{"formula": "Si3C", "sg": "C2/m", "case": "+0.75% equibiaxial strain in (001)", "xc": "PET-OMat-S (machine-learned potential)", "volume [Å³/atom]": 15}
{"formula": "BeZnS2", "sg": "P-4m2", "xc": "SG4", "longitudinal speed of sound in a polycrystal [km/s]": 6.540, "transverse speed of sound in a polycrystal [km/s]": 3.612, "elastic Debye temperature [K]": 470.6}
{"formula": "Ti4NiGaC2", "sg": "P-6m2", "xc": "HSE12s", "calculated band gap [eV]": 0.0}
{"formula": "ZrNi6Al", "sg": "P4/mmm", "case": "at 4 GPa", "xc": "HSE06", "calculated band gap [eV]": 0.0}